Simulation summary

- amorphous mixed oxide of indium, gallium and zinc in the atomic proportions 1:1:4, O atom (bonded to 1 In and 3 Zn; 3.06 Å from the defect) at an O vacancy (charge 0; the missing O was bonded to 4 Zn; nearest metals Zn at 1.5 Å, Zn at 1.8 Å, Zn at 1.9 Å, Zn at 2.8 Å and Zn at 3.3 Å): r²SCAN (remark: not checked against measurements; a learned potential made the glass; with the core hole its sign may differ) O 1s XPS binding energy shift (initial-state approximation) referenced to the mean of all O sites in the defect-free film 0.53 eV, O 1s BE shift (initial state only, same atom, defective minus pristine) -0.02 eV
- InGaZnO₄ in a low-density amorphous state at 4.75 g/cm³, O atom (bonded to 2 In and 2 Zn; 3.54 Å from the defect) at an O vacancy holding one H (charge -1; as H on metal; the missing O was bonded to 1 In, 1 Ga and 1 Zn; nearest metals In at 1.7 Å, Zn at 1.8 Å, Ga at 2.3 Å, In at 3.7 Å and In at 4.2 Å): r²SCAN (remark: not checked against measurements; a learned potential made the glass; metals trap two of the electrons, and in HSE06 such forms are almost never as stable as charge +1; without the cell's charged background, about 0.2 eV higher per unit of positive charge; with the core hole its sign may differ) O 1s XPS binding energy shift (initial-state approximation) referenced to the mean of all O sites in the defect-free film 0.03 eV, O 1s BE shift (initial state only, same atom, defective minus pristine) -0.26 eV
- amorphous In-Ga-Zn oxide (In:Ga:Zn = 1:3:2), O atom (bonded to 1 Ga and 3 Zn; 3.45 Å from the defect) at an O vacancy holding one H (charge +1; as H on metal; the missing O was bonded to 1 In, 1 Ga and 2 Zn; nearest metals Ga at 1.8 Å, Zn at 1.9 Å, In at 2.4 Å, Zn at 2.6 Å and Ga at 3.6 Å): r²SCAN (remark: not checked against measurements; a learned potential made the glass; without the cell's charged background, about 0.2 eV higher per unit of positive charge; with the core hole its sign may differ) O 1s XPS binding energy shift (initial-state approximation) referenced to the mean of all O sites in the defect-free film 0.34 eV, O 1s BE shift (initial state only, same atom, defective minus pristine) -0.06 eV
- amorphous mixed oxide of indium, gallium and zinc in the atomic proportions 5:1:6, O atom (bonded to 3 In and 1 Zn; 2.85 Å from the defect) at interstitial H (charge -1; as H on metal; nearest metals Zn at 1.9 Å, In at 2.0 Å, In at 2.2 Å, Zn at 3.2 Å and Ga at 3.3 Å): r²SCAN (remark: not checked against measurements; a learned potential made the glass; usually not the lowest form at this charge; without the cell's charged background, about 0.2 eV higher per unit of positive charge; with the core hole its sign may differ) O 1s XPS binding energy shift (initial-state approximation) referenced to the mean of all O sites in the defect-free film 0.00 eV, O 1s BE shift (initial state only, same atom, defective minus pristine) -0.25 eV
- amorphous In-Ga-Zn oxide (In:Ga:Zn = 4:2:3), O atom (bonded to 2 In, 1 Ga and 1 Zn; 2.92 Å from the defect) at an O vacancy holding one H (charge +1; as H on metal; the missing O was bonded to 1 In, 1 Ga and 1 Zn; nearest metals Ga at 1.9 Å, Zn at 2.3 Å, In at 2.6 Å, Zn at 3.0 Å and In at 3.5 Å): r²SCAN (remark: not checked against measurements; a learned potential made the glass; without the cell's charged background, about 0.2 eV higher per unit of positive charge; with the core hole its sign may differ) O 1s XPS binding energy shift (initial-state approximation) referenced to the mean of all O sites in the defect-free film 0.13 eV, O 1s BE shift (initial state only, same atom, defective minus pristine) -0.06 eV
- amorphous In-Ga-Zn oxide (In:Ga:Zn = 2:1:1), O atom (bonded to 2 In and 1 Ga; 3.96 Å from the defect) at interstitial H (charge -1; as H on metal; nearest metals In at 1.9 Å, In at 1.9 Å, In at 2.9 Å, Zn at 3.3 Å and Ga at 3.4 Å): r²SCAN (remark: not checked against measurements; a learned potential made the glass; usually not the lowest form at this charge; without the cell's charged background, about 0.2 eV higher per unit of positive charge; with the core hole its sign may differ) O 1s XPS binding energy shift (initial-state approximation) referenced to the mean of all O sites in the defect-free film 0.00 eV, O 1s BE shift (initial state only, same atom, defective minus pristine) 0.22 eV
- amorphous mixed oxide of indium, gallium and zinc in the atomic proportions 4:1:1, O atom (bonded to 1 In and 3 Zn; 2.60 Å from the defect) at interstitial H (charge -1; as H on metal; nearest metals Zn at 1.7 Å, Ga at 1.7 Å, Zn at 2.3 Å, Zn at 2.7 Å and Ga at 3.1 Å): r²SCAN (remark: not checked against measurements; a learned potential made the glass; usually not the lowest form at this charge; without the cell's charged background, about 0.2 eV higher per unit of positive charge; with the core hole its sign may differ) O 1s XPS binding energy shift (initial-state approximation) referenced to the mean of all O sites in the defect-free film 0.28 eV, O 1s BE shift (initial state only, same atom, defective minus pristine) -0.16 eV
- amorphous ternary oxide containing indium and gallium in a mole ratio of 1 to 1, O atom (bonded to 2 In and 1 Ga; 2.90 Å from the defect) at an O vacancy (charge 0; the missing O was bonded to 3 Ga; nearest metals Ga at 1.5 Å, Ga at 1.7 Å, Ga at 2.5 Å, In at 3.0 Å and Ga at 3.3 Å): r²SCAN (remark: not checked against measurements; a learned potential made the glass; with the core hole its sign may differ) O 1s XPS binding energy shift (initial-state approximation) referenced to the mean of all O sites in the defect-free film -0.04 eV, O 1s BE shift (initial state only, same atom, defective minus pristine) 0.07 eV
- amorphous mixed oxide of indium, gallium and zinc in the atomic proportions 2:3:1, O atom (bonded to 2 In and 1 Ga; to 2 In, 1 Ga and 1 Zn without the defect; 3.23 Å from the defect) at an O vacancy holding one H (charge -1; as H on metal; the missing O was bonded to 2 In, 1 Ga and 1 Zn; nearest metals In at 1.5 Å, In at 1.8 Å, In at 2.6 Å, In at 2.8 Å and Ga at 3.4 Å): r²SCAN (remark: not checked against measurements; a learned potential made the glass; metals trap two of the electrons, and in HSE06 such forms are almost never as stable as charge +1; without the cell's charged background, about 0.2 eV higher per unit of positive charge; with the core hole its sign may differ) O 1s XPS binding energy shift (initial-state approximation) referenced to the mean of all O sites in the defect-free film -0.09 eV, O 1s BE shift (initial state only, same atom, defective minus pristine) -0.10 eV
- amorphous In-Ga-Zn oxide (In:Ga:Zn = 10:1:1), O atom (bonded to 3 In; to 3 In and 1 Zn without the defect; 2.75 Å from the defect) at an O vacancy (charge 0; the missing O was bonded to 3 In; nearest metals In at 1.8 Å, In at 2.3 Å, In at 2.3 Å, In at 3.1 Å and In at 3.6 Å): r²SCAN (remark: not checked against measurements; a learned potential made the glass; it may ionize in a larger cell; with the core hole its sign may differ) O 1s XPS binding energy shift (initial-state approximation) referenced to the mean of all O sites in the defect-free film 0.03 eV, O 1s BE shift (initial state only, same atom, defective minus pristine) -0.23 eV
- amorphous In-Ga-Zn oxide (In:Ga:Zn = 1:3:6), O atom (bonded to 2 In and 2 Zn; 2.92 Å from the defect) at an O vacancy holding one H (charge +1; as H on metal; the missing O was bonded to 2 In, 1 Ga and 1 Zn; nearest metals In at 1.8 Å, Zn at 2.2 Å, Ga at 2.2 Å, In at 2.5 Å and Zn at 3.4 Å): r²SCAN (remark: not checked against measurements; a learned potential made the glass; includes a lasting rearrangement of the glass; without the cell's charged background, about 0.2 eV higher per unit of positive charge; with the core hole its sign may differ) O 1s XPS binding energy shift (initial-state approximation) referenced to the mean of all O sites in the defect-free film 0.20 eV, O 1s BE shift (initial state only, same atom, defective minus pristine) -0.11 eV
- amorphous Ga-Zn oxide (Ga:Zn = 1:5), O atom (bonded to 4 Zn; 3.17 Å from the defect) at interstitial H (charge -1; as a hydroxyl; nearest metals Zn at 2.4 Å, Zn at 2.4 Å, Zn at 2.6 Å, Zn at 2.6 Å and Zn at 3.3 Å): r²SCAN (remark: not checked against measurements; a learned potential made the glass; it may ionize in a larger cell; metals trap two of the electrons, and in HSE06 such forms are almost never as stable as charge +1; includes a lasting rearrangement of the glass; without the cell's charged background, about 0.2 eV higher per unit of positive charge; with the core hole its sign may differ) O 1s XPS binding energy shift (initial-state approximation) referenced to the mean of all O sites in the defect-free film -0.03 eV, O 1s BE shift (initial state only, same atom, defective minus pristine) -0.12 eV
- amorphous ternary oxide containing indium and zinc in a mole ratio of 2 to 1, O atom (bonded to 2 In and 2 Zn; 3.74 Å from the defect) at an O vacancy holding two H (charge 0; as two H on metals; the missing O was bonded to 2 In and 2 Zn; nearest metals In at 2.1 Å, Zn at 2.2 Å, Zn at 2.3 Å, In at 2.3 Å and Zn at 3.3 Å): r²SCAN (remark: not checked against measurements; a learned potential made the glass; with the core hole its sign may differ) O 1s XPS binding energy shift (initial-state approximation) referenced to the mean of all O sites in the defect-free film -0.03 eV, O 1s BE shift (initial state only, same atom, defective minus pristine) -0.28 eV
- amorphous ternary oxide containing gallium and zinc in a mole ratio of 1 to 2, O atom (bonded to 4 Zn; 3.17 Å from the defect) at interstitial H (charge +1; as a hydroxyl; nearest metals Zn at 2.3 Å, Ga at 2.4 Å, Ga at 2.8 Å, Zn at 3.0 Å and Zn at 3.1 Å): r²SCAN (remark: not checked against measurements; a learned potential made the glass; includes a lasting rearrangement of the glass; without the cell's charged background, about 0.2 eV higher per unit of positive charge; with the core hole its sign may differ) O 1s XPS binding energy shift (initial-state approximation) referenced to the mean of all O sites in the defect-free film 0.26 eV, O 1s BE shift (initial state only, same atom, defective minus pristine) -0.05 eV
- amorphous ternary oxide containing gallium and zinc in a mole ratio of 5 to 1, O atom (bonded to 2 Ga and 1 Zn; to 3 Ga and 1 Zn without the defect; 2.62 Å from the defect) at interstitial H (charge -1; as H on metal; nearest metals Ga at 1.6 Å, Ga at 2.5 Å, Ga at 2.8 Å, Ga at 3.0 Å and Ga at 3.3 Å): r²SCAN (remark: not checked against measurements; a learned potential made the glass; usually not the lowest form at this charge; without the cell's charged background, about 0.2 eV higher per unit of positive charge; with the core hole its sign may differ) O 1s XPS binding energy shift (initial-state approximation) referenced to the mean of all O sites in the defect-free film -0.47 eV, O 1s BE shift (initial state only, same atom, defective minus pristine) -0.57 eV
- amorphous mixed oxide of indium, gallium and zinc in the atomic proportions 5:1:3, O atom (bonded to 2 In and 2 Zn; 2.90 Å from the defect) at an O vacancy holding one H (charge -1; as H on metal; the missing O was bonded to 2 In, 1 Ga and 1 Zn; nearest metals In at 1.8 Å, In at 1.9 Å, In at 2.7 Å, In at 3.3 Å and Ga at 3.6 Å): r²SCAN (remark: not checked against measurements; a learned potential made the glass; it may ionize in a larger cell; metals trap two of the electrons, and in HSE06 such forms are almost never as stable as charge +1; without the cell's charged background, about 0.2 eV higher per unit of positive charge; with the core hole its sign may differ) O 1s XPS binding energy shift (initial-state approximation) referenced to the mean of all O sites in the defect-free film -0.29 eV, O 1s BE shift (initial state only, same atom, defective minus pristine) -0.11 eV